First-principles data

Within MACE-MPA-0 (machine-learned potential), Mn substituting for Ni (next to 5 Co, 2 Fe and 5 Ni) in Fe2Co3Ni4 in C2/m (1 in 16) is found to have an energy of substitution of 0.2 eV.
Within HSE06 hybrid DFT, Si substituting for Al (site 4 of 4) in Ta2NbAl9 in I4/mmm (1 in 36) is found to have an energy of substitution of 0.5 eV.
Within BLYP, Cd substituting for Cu in PdCuSn4 in Fmmm (1 in 4) (remark: doubtful: it includes the strain energy of another functional's geometry) is found to have an energy of substitution of -0.2 eV.
Within r2SCAN meta-GGA, an aluminum atom occupying a hafnium lattice site (Al(Hf)) in hafnium disilicide in C2/c (1 in 10) is found to have an energy of substitution of 3.8 eV.
An iodine atom occupying a selenium lattice site (I(Se)) in ordered CdS0.25Se0.5Te0.25 in I-42m (1 in 8) was studied in r2SCAN meta-GGA, where its energy of substitution equals 1.2 eV.
Within vdW-DF-cx, an indium atom occupying a magnesium lattice site (In(Mg)) in intermetallic Ca3Mg2Ag in P4/mmm (1 in 8) (remark: doubtful: it includes the strain energy of another functional's geometry) is found to have an energy of substitution of -1.0 eV.
Within r2SCAN+SOC, a palladium atom occupying an iridium lattice site (Pd(Ir)) (site 1 of 3) in strontium magnesium iridium antimonide (Sr2MgIr4Sb3) in C222 (1 in 12) (remark: doubtful: it includes the strain energy of another functional's geometry) is found to have an energy of substitution of -0.5 eV.
B substituting for C (site 4 of 6) in Ta4NbV3C8 in Pmm2 (1 in 16) was studied in rMS-RPBEl (remark: doubtful: it includes the strain energy of another functional's geometry), where its energy of substitution equals 0.2 eV.
O substituting for N in H4MnAs3NS6 in R3 (1 in 4) was studied in r2SCAN meta-GGA, where its energy of substitution equals 2.4 eV.
Within r2SCAN meta-GGA, Ta substituting for Pu in SrPuO4 in R-3m (1 in 4) (remark: doubtful: the cell isn't fully relaxed) is found to have an energy of substitution of 0.3 eV.
A gallium atom occupying a germanium lattice site (Ga(Ge)) (site 2 of 2) in ordered Cd0.5Zn0.5GeAs2 in I-4 (1 in 8) was studied in r2SCAN meta-GGA, where its energy of substitution equals -0.2 eV.
Within PET-OMat-S (machine-learned potential), an arsenic atom occupying a silicon lattice site (As(Si)) (next to 3 Mo, 5 Si and 2 W) in ordered W0.75Mo0.25Ge0.5Si1.5 in C2/m (1 in 18) is found to have an energy of substitution of 1.0 eV.
Within HSE06 hybrid DFT, a tin atom occupying an aluminum lattice site (Sn(Al)) (next to 6 Al and 6 Ga) in ordered Ga0.4Al0.6 in R-3m (1 in 21) is found to have an energy of substitution of 0.6 eV.
An oxygen atom occupying a fluorine lattice site (O(F)) (next to 2 Cd) in ordered RbMg0.5Cd0.5F3 in P4/mmm (1 in 18) was studied in r2SCAN meta-GGA, where its energy of substitution equals 3.9 eV.
Within DFT (PBEsol), an arsenic atom occupying a sulfur lattice site (As(S)) (site 4 of 4) in lead tin sulfide (Pb6SnS7) in Immm (1 in 14) (remark: doubtful: it relaxed to a cell whose proportions differ from the given one's by over 8%) is found to have an energy of substitution of 1.3 eV.
A cadmium atom occupying a magnesium lattice site (Cd(Mg)) (site 1 of 2) in intermetallic SrMg2Rh in R3m (1 in 16) was studied in r2SCAN meta-GGA, where its energy of substitution equals -0.3 eV.
A zinc atom occupying an indium lattice site (Zn(In)) in intermetallic Mg3Au2In in Pmc21 (1 in 4) was studied in HSE06 hybrid DFT (remark: doubtful), where its energy of substitution equals 0.1 eV.
Within HSE06 hybrid DFT, a lanthanum atom occupying a scandium lattice site (La(Sc)) (next to 6 C) in Al2ScCNO in R-3m (1 in 6) (remark: doubtful: it includes the strain energy of another functional's geometry) is found to have an energy of substitution of 3.5 eV.
A phosphorus atom occupying an arsenic lattice site (P(As)) in ordered InAs0.25Sb0.75 in P-1 (1 in 4) was studied in GAM (remark: doubtful: it includes the strain energy of another functional's geometry), where its energy of substitution equals 0.2 eV.
Within r2SCAN meta-GGA, an aluminum atom occupying a manganese lattice site (Al(Mn)) (4-fold site) in copper manganese sulfide (CuMn5S8) in I-4m2 (1 in 10) (remark: doubtful) is found to have an energy of substitution of -0.8 eV.
Within HSE06 hybrid DFT, an iridium atom occupying a platinum lattice site (Ir(Pt)) in intermetallic SrMg2Pt in R3m (1 in 8) is found to have an energy of substitution of 1.3 eV.
A platinum atom occupying a boron lattice site (Pt(B)) in zinc-blende boron arsenide (1 in 27) was studied in r2SCAN meta-GGA (remark: doubtful), where its energy of substitution equals 2.4 eV.
Within SevenNet-0 (machine-learned potential), a lanthanum atom occupying an yttrium lattice site (La(Y)) in yttrium tantalum nitride (YTaN2) in R-3m (1 in 7) is found to have an energy of substitution of 0.9 eV.
A boron atom occupying a phosphorus lattice site (B(P)) in magnesium nickel phosphide (MgNiP) in P63/mmc (1 in 8) was studied in DFT (PBEsol) (remark: doubtful), where its energy of substitution equals 2.0 eV.
A gallium atom occupying a tin lattice site (Ga(Sn)) (next to 3 S and 3 Te) in ordered Pb2SnS1.5Te1.5 in P3m1 (1 in 6) was studied in HSE06 hybrid DFT (remark: doubtful: it includes the strain energy of another functional's geometry), where its energy of substitution equals 0.5 eV.
A phosphorus atom occupying a selenium lattice site (P(Se)) (next to 6 Bi) in Bi5SbSe2Te7 in P1 (1 in 4) was studied in DFT-LDA (remark: doubtful: it includes the strain energy of another functional's geometry), where its energy of substitution equals 1.5 eV.
A strontium atom occupying a lutetium lattice site (Sr(Lu)) in lutetium stannate in Fd-3m (1 in 8) was studied in PET-OMat-S (machine-learned potential), where its energy of substitution equals 3.3 eV.
Within DFT (PBEsol), a silicon atom occupying an arsenic lattice site (Si(As)) in BaSbAs in P3m1 (1 in 9) is found to have an energy of substitution of 0.8 eV.
Within PBEsol+D3(BJ), a nitrogen atom occupying a phosphorus lattice site (N(P)) (next to 4 Ga) in Ga4In2P5As in R3 (1 in 10) (remark: doubtful: it includes the strain energy of another functional's geometry) is found to have an energy of substitution of 0.7 eV.
A lead atom occupying a zirconium lattice site (Pb(Zr)) (site 1 of 4) in hafnium zirconium molybdenum nitride (HfZr4MoN6) in P3m1 (1 in 16) was studied in HSE06 hybrid DFT, where its energy of substitution equals 6.2 eV.
A nitrogen atom occupying an arsenic lattice site (N(As)) (site 2 of 5) in Ga2In2BAs5 in Cm (1 in 15) was studied in DFT (PBEsol), where its energy of substitution equals 0.5 eV.
Within DFT (PBEsol), Pb substituting for Ga in Li2InGaSe4 in I-4 (1 in 5) is found to have an energy of substitution of 1.6 eV.